formula	system	theory	remark	result
Al-terminated RuAl(100) with O at the transition state for inward diffusion	most weakly bound O adatom at a coverage of 9.8 atoms/nm² (7 per cell), the rest remaining adsorbed, between its most stable surface site and its most stable subsurface site within 2.15 Å of the surface	rev-vdW-DF2	the layer reconstructs the surface, and other reconstructions may be lower; a whole plane shifted sideways, so it may depend on the slab's size; the saddle leads to a state with another adatom moved	largest displacement of a host atom (in the cell, from all its O atoms together) 2.34 Å; strain energy of the host lattice (in the cell, from all its O atoms together) 8.37 eV
otherwise H-terminated Ge(001)-2×1	band of the antisymmetric Ge-H stretch of GeH3 bonded to Ge (4 modes per cell) at the reacting site after the step Ge2H6(g) → GeH3* + GeH3* (at the two atoms of one dimer (bare Ge and bare Ge)), cell covering 2.6 square nanometres	PBEsol	the product may have lower forms	harmonic wavenumber (intensity-weighted mean) 2082 cm-1
a free-standing (111) film of 4 cation layers cut from brookite (Pbca) TiO2	indexed on a 9.2 × 5.4 × 5.1 Å cell, with 4 H2O taken up on each face per 74 Å² cell	r2SCAN+rVV10	not checked against measurements	spacing between cation layers 1 and 2 (counted from the surface, mean of both faces) 3.470 Å; spacing between cation layers 2 and 3 (counted from the surface, mean of both faces) 3.449 Å
fluorinated m-HfO2(-111) slab with F coverage of 18.3 nm⁻²	recoil ejection of HfF from the surface, kick along the outward surface normal applied to HfF as a unit, bridging ligands included, 4 Hf-O, 3 Hf-F and 1 F-Hf surface bonds, Hf 2.72 Å beneath the topmost atom, 1.31 nm² supercell, T = 0 K	r2SCAN molecular dynamics	not checked against measurements	outward kinetic energy left to the HfF2O once it has escaped (estimated after a recoil of 27.91 eV) 7.15 eV
(10-10) face of AlN whose topmost Al atoms each carry one OH and whose topmost N atoms each carry one H	gain peak (mostly the symmetric C-H stretch of CH3 bonded to N) in the infrared difference spectrum (after less before, reacting groups only, field normal to the surface, 20 cm-1 line width) of the step O-H* + Hf(NMe2)4 → O-Hf(NMe2)3* + HNMe2, cell covering 0.9 square nanometres	r2SCAN+rVV10	noisy force constants; the product may have lower forms	harmonic wavenumber 2924 cm-1
amorphous In-Ga-Zn oxide (In:Ga:Zn = 2:1:3)	Zn atom (bonded to 3 O; to 4 O without the defect; 2.77 Å from the defect) at an O vacancy (charge +2; the missing O was bonded to 1 Ga and 2 Zn; nearest metals Zn at 2.0 Å, Ga at 2.4 Å, Zn at 2.7 Å, Zn at 2.8 Å and Ga at 3.3 Å)	LAK on r2SCAN geometries	such values missed their lab check; a learned potential made the glass; includes a lasting rearrangement of the glass	quadrupole coupling C_Q of ⁶⁷Zn 47.6 MHz
α-quartz SiO2(0001) with 9.7 geminal silanols per nm²	ordered monolayer of the aminosilane C10H12F5NSi (O-H* + R-SiMe2(NMe2) → O-SiMe2R* + HNMe2, R = pentafluorophenyl), 3.25 molecules per nm², 2 per cell	rev-vdW-DF2	this kind of calculation missed its lab check; such changes were mostly too negative; includes a rearrangement of the surface	change in work function on coating (the step in the vacuum level, with no band bending) 0.08 eV
amorphous In-Ga-Zn-O (In:Ga:Zn = 4:1:1)	O atom (neighbours In at 2.15 Å (which has 4 O), In at 2.22 Å (5 O), In at 2.27 Å (6 O), In at 2.31 Å (6 O); 2.85 Å from the defect) at an O vacancy with one H 2.9 Å away (charge 0; as H on metal; the missing O was bonded to 3 In and 1 Zn; the metals nearest to the vacant site are In at 2.1 Å, In at 2.2 Å, Zn at 2.3 Å, In at 2.3 Å and In at 3.6 Å)	HSE06 on r2SCAN geometries	a learned potential made the glass; it may ionize in a larger cell; this form is never the stable one in HSE06	net s spin on the atom (in its PAW sphere) 0.006 electrons; net p spin on the atom (in its PAW sphere) 0.047 electrons